Calculations on Zr2B2C (R-3m) with r2SCAN meta-GGA yield a r2SCAN square-wire resistivity ρ (w = 8 nm, T = 300 K) of 34.2 uOhm cm.

Calculations on Sr7CaTa6V2O24 (R32) with r2SCAN meta-GGA yield a mean atomic volume of 13 A^3/atom.

Experiment gives P2S3 (phase not stated) a formation enthalpy of -19.2 kcal/mol (298 K). Calculations on P2S3 (P21/c) with r2SCAN+rVV10 yield a formation enthalpy of -0.2 eV per atom.

Calculations on SrSnV2WO11 (Cc) with a fit to the RPA's screening (on r2SCAN's bands) yield a reciprocal screening length of 1.31 Å⁻¹.

Calculations on PbSnGe2Te4 (R3m) with r2SCAN+rVV10 yield a formation enthalpy of -0.2 eV per atom.

With r2SCAN meta-GGA, we obtain for YAg3OBr3Cl (P4/nmm) a mean atomic volume of 22 A^3/atom.

With an independent-particle absorption spectrum (r2SCAN, shifted to HSE06's gap), we obtain for KUS3 (Cmcm) a computed absorption onset relative to the band gap of 0.16 eV, a birefringence (λ = 589 nm) of 0.761 and a RI at 589 nm of 2.86.

Calculations on HfIrAs (Pnma) with r2SCAN+rVV10 yield a formation enthalpy of -0.9 eV per atom.

Calculations on Ca2PbS3 (P-3m1) with r2SCAN+rVV10 yield an electron DOS mass of 0.93 m_e, a valence-band DOS effective mass of 0.46 m_e, a minimum interband spacing to the next-higher band over near-edge electron states of 0.14 eV, a m*e along the lightest axis of 0.44 m_e, an effective electron mass mn* in the direction of largest mass of 1.27 m_e and an energy separation between the CBM and the opposite-spin conduction band edge of 0.00 eV.

Calculations on the (031) facet of La6TiRu2N9 (Immm) with r2SCAN meta-GGA yield an E_surf of 1.3 J/m^2.

Calculations on the (10-11) facet of BeGaBO4 (R-3) with r2SCAN meta-GGA yield an E_surf of 1.2 J/m^2.

Calculations on MnCo (Pm-3m) with r2SCAN meta-GGA yield a modulus of elasticity in shear of 119 GPa and an E-modulus of 299 GPa.

Calculations on Ca2YCu3O6 (C2/m) with r2SCAN, for the best-conducting or the mean polarisation yield an interband onset energy (interband ε₂ = 1, best-conducting or average polarisation) of 2.18 eV and a first plasmon energy Ep (best-conducting or mean polarisation) of 1.98 eV.

Calculations on Ba4ZnGa12Ge4P6 (I-43m) with r2SCAN meta-GGA yield a formation enthalpy of -0.6 eV per atom.

With r2SCAN meta-GGA, we obtain for the (10-10) facet of PbPt2GaAl3O11 (P6_3mc) an E_surf of 1.7 J/m^2.

With phonons at Γ and the response to a field (r2SCAN), we obtain for MgHg3As16 (P1) (temperature: 600, bands: hse06, carriers: holes, doping: 19) a static dielectric constant εs (AMSET input) of 19.3 and an effective polar optical phonon energy of 9 meV.